Computed values

| compound | system | functional | remark | standard Gibbs free energy change at 25 °C [kJ mol⁻¹] |
|---|---|---|---|---|
| aqueous conversion of [Co(C6H6O7)(H2O)3] (octahedral, quartet, ligand bound by 1 alcohol OH and 2 carboxyl O, protonated at carboxyl O and coordinated alcohol O) to [Co(C6H6O7)(H2O)5] (octahedral, quartet, ligand bound by 1 carboxyl O, protonated at alcohol O and carboxyl O) | balanced by liquid water; ligand, in any protonation state: citrate | ωB97M-V/SMD//B3LYP-D4 with no outer waters | not checked against measurements | 19.1 |